DFT results

r²SCAN gives a Ge dangling bond (backed by three Ge) near the interface of nitrided GeO2 on Ge(001) (0.9 Å into the Ge from interface 2, Fermi level at the VBM of Ge, against H2 molecules) (remark: one site in one model; not checked against measurements) an E_f from the H-passivated site, q = 0 of 0.58 eV and an E_f from the H-passivated site, q = -1 of 0.44 eV.
HSE06+D3(BJ) gives an O dangling bond (backed by one Hf) near the interface of amorphous HfO₂ on monolayer WSe₂ (1.3 Å into the amorphous HfO2 from interface 1, Fermi level at the VBM of monolayer WSe2, against H2 molecules) (remark: one site in one model; not checked against measurements) an E_f from the H-passivated site, q = +1 of 2.81 eV, an E_f from the H-passivated site, q = 0 of 3.15 eV and an E_f from the H-passivated site, q = -1 of 3.11 eV.
HISS predicts that a dangling-bond center on nitrogen bonded to two silicon atoms in the interfacial region of SiO₂ on Si₃N₄ (6.0 Å into the amorphous Si3N4 from interface 2, Fermi level at the VBM of amorphous Si3N4, against H2 molecules) (remark: one site in one model; not checked against measurements) has an E_f from the H-passivated site, q = +1 of 2.25 eV, an E_f from the H-passivated site, q = 0 of 2.76 eV and an E_f from the H-passivated site, q = -1 of 4.66 eV.
r²SCAN gives a Si dangling orbital (•Si≡Ge2Si) in the near-interface region of HfO₂/SiO₂ on (001)-oriented Si₀.₇₅Ge₀.₂₅ strained to the Si lattice (0.6 Å into the Si0.75Ge0.25 from interface 4, the lower (001) face of Si0.75Ge0.25 against SiO2, Fermi level at the VBM of Si0.75Ge0.25, against H2 molecules) (remark: one site in one model; not checked against measurements) an E_f from the H-passivated site, q = 0 of 1.01 eV and an E_f from the H-passivated site, q = -1 of 1.29 eV.
HSE gives a dangling-bond center P2O≡In• near the interface between Al₂O₃ and an In-terminated InP(001) substrate (0.4 Å into the InP from interface 1, the upper cation-terminated (001) face of InP against Al2O3, Fermi level at the VBM of InP, against H2 molecules) (remark: one site in one model; includes a wider rearrangement of the stack; not checked against measurements) an E_f from the H-passivated site, q = +1 of -0.82 eV.
HSE predicts that a Si dangling bond (backed by three Si) near the interface of HfO2/SiO2 on Si(001) (model 2) (0.8 Å into the Si from interface 1, the upper (001) face of Si against SiO2, Fermi level at the VBM of Si, against H2 molecules) (remark: one site in one model; not checked against measurements) has an E_f from the H-passivated site, q = +1 of 1.13 eV, an E_f from the H-passivated site, q = 0 of 1.18 eV and an E_f from the H-passivated site, q = -1 of 1.99 eV.
HISS predicts that an N dangling bond (backed by three Ga) near the interface of SiO₂ on the polar faces of Al₀.₂₅Ga₀.₇₅N (SiO₂ on N-face Al₀.₂₅Ga₀.₇₅N(0001̄), 1.1 Å into Al₀.₂₅Ga₀.₇₅N from interface 2, Fermi energy at the Al₀.₂₅Ga₀.₇₅N valence band edge, with respect to H₂ molecules) (remark: one site in one model; the defect moves or rebonds away from this site; not converged with the cell's size; not checked against measurements) has an E_f from the H-passivated site, q = +1 of 0.51 eV.
HSE predicts that a near-interface Si dangling bond with three Si neighbours in Hf₀.₅Zr₀.₅O₂/SiO₂/Si(001) (0.7 Å into the Si from interface 4, the lower (001) face of Si against SiO2, Fermi level at the VBM of Si, against H2 molecules) (remark: one site in one model; not checked against measurements) has an E_f from the H-passivated site, q = +1 of 1.12 eV, an E_f from the H-passivated site, q = 0 of 1.04 eV and an E_f from the H-passivated site, q = -1 of 1.82 eV.
HSE gives a Si dangling bond (backed by two Si and one O) near the interface of HfO2 on Si(001) (0.6 Å into the Si from interface 2, the lower (001) face of Si against HfO2, Fermi level at the VBM of Si, against H2 molecules) (remark: one site in one model; not checked against measurements) an E_f from the H-passivated site, q = +1 of 0.99 eV, an E_f from the H-passivated site, q = 0 of 1.31 eV and an E_f from the H-passivated site, q = -1 of 2.31 eV.
HSE predicts that a Si dangling bond (backed by three Si, a centre of the Pb family) near the interface of nitrided SiO₂ layer on Si(001) (1.0 Å deep in the Si from interface 1, E_F = E_v(Si), H₂-molecule reservoir) (remark: one site in one model; not checked against measurements) has an E_f from the H-passivated site, q = +1 of 1.19 eV, an E_f from the H-passivated site, q = 0 of 0.96 eV and an E_f from the H-passivated site, q = -1 of 2.01 eV.
HISS predicts that an N dangling bond (backed by three Ga) near the interface of Si3N4 on the polar faces of GaN (1.0 Å into the GaN from interface 2, the N face, (000-1), of GaN against Si3N4, Fermi level at the VBM of GaN, against H2 molecules) (remark: one site in one model; not checked against measurements) has an E_f from the H-passivated site, q = 0 of 2.56 eV and an E_f from the H-passivated site, q = -1 of 4.35 eV.
HISS gives a Si₂Ge-back-bonded Ge dangling bond near the interface of SiO₂ with strain-free Si₀.₇₅Ge₀.₂₅(001) (1.4 Å into the Si0.75Ge0.25 from interface 1, Fermi level at the VBM of Si0.75Ge0.25, against H2 molecules) (remark: one site in one model; not checked against measurements) an E_f from the H-passivated site, q = +1 of 0.59 eV, an E_f from the H-passivated site, q = 0 of 0.87 eV and an E_f from the H-passivated site, q = -1 of 1.96 eV.
r2SCAN+rVV10 predicts that a •O=Hf2 center near the interface of a-HfO₂ with single-layer MoS₂ (1.2 Å into the amorphous HfO2 from interface 1, Fermi level at the VBM of monolayer MoS2, against H2 molecules) (remark: one site in one model; not checked against measurements) has an E_f from the H-passivated site, q = -1 of 2.54 eV.
HSE predicts that a C DB backed by three Si atoms near the interface of SiO₂ with the polar faces of 4H-SiC, interface model 3 (1.0 Å into the 4H-SiC from interface 2, the C face, (000-1), of 4H-SiC against SiO2, Fermi level at the VBM of 4H-SiC, against H2 molecules) (remark: one site in one model; not checked against measurements) has an E_f from the H-passivated site, q = +1 of 2.37 eV, an E_f from the H-passivated site, q = 0 of 2.24 eV and an E_f from the H-passivated site, q = -1 of 4.13 eV.
HSE predicts that the •Si≡O3 defect near the interface of SiO₂ on Si-strained Si₀.₅Ge₀.₅(001) (3.2 Å into the amorphous SiO2 from interface 2, Fermi level at the VBM of Si0.5Ge0.5, against H2 molecules) (remark: one site in one model; not checked against measurements) has an E_f from the H-passivated site, q = +1 of 2.41 eV, an E_f from the H-passivated site, q = 0 of 1.97 eV and an E_f from the H-passivated site, q = -1 of 2.93 eV.
HISS gives a near-interface Si dangling bond with three Si neighbours in ZrO₂/SiO₂/Si(001) (0.7 Å into the Si from interface 4, the lower (001) face of Si against SiO2, Fermi level at the VBM of Si, against H2 molecules) (remark: one site in one model; not checked against measurements) an E_f from the H-passivated site, q = +1 of 1.09 eV, an E_f from the H-passivated site, q = 0 of 1.11 eV and an E_f from the H-passivated site, q = -1 of 2.23 eV.
HSE gives Si dangling-bond defect of the N_2O≡Si type near the interface of Si₄O₅N₂ on Si(001) (depth 1.9 Å from interface 1 into amorphous Si₄O₅N₂, E_F at VBM(Si), relative to gas-phase H₂ molecules) (remark: one site in one model; not checked against measurements) an E_f from the H-passivated site, q = +1 of 0.69 eV, an E_f from the H-passivated site, q = 0 of 1.82 eV and an E_f from the H-passivated site, q = -1 of 3.42 eV.
HSE gives an N-Si2 dangling bond near the polar Al₀.₂₅Ga₀.₇₅N/Si₃N₄ interfaces (3.3 Å into the amorphous Si3N4 from interface 1, the metal face, (0001), of Al0.25Ga0.75N against Si3N4, Fermi level at the VBM of Al0.25Ga0.75N, against H2 molecules) (remark: one site in one model; the defect moves or rebonds away from this site; not checked against measurements) an E_f from the H-passivated site, q = -1 of 3.43 eV.
HSE gives an N dangling bond (backed by three Ga) near the interface of SiO₂ on the polar faces of GaN (SiO₂ on N-face GaN(0001̄), 1.1 Å into GaN from interface 2, Fermi energy at the GaN valence band edge, with respect to H₂ molecules) (remark: one site in one model; not checked against measurements) an E_f from the H-passivated site, q = 0 of 2.71 eV and an E_f from the H-passivated site, q = -1 of 4.42 eV.